Calculated properties

Ni7Pt3 (Pmm2), O at an interstitial site (O_i) by r2SCAN → binding energy of an extra oxygen atom to the host lattice 0.42 eV, volume occupied by a single inserted O atom 11.2 Å^3, Δμ_tot of the cell upon incorporation of a single O atom 0.91 Bohr magnetons
BaDyFe4O7 (P1), O self-interstitial (O_i) by r2SCAN+U (remark: 4f moments left out) → binding energy of an extra oxygen atom to the host lattice 2.41 eV, volume occupied by a single inserted O atom 6.1 Å^3, Δμ_tot of the cell upon incorporation of a single O atom 0.00 Bohr magnetons, unsigned volume change induced by one extra oxygen atom 6.15 Å^3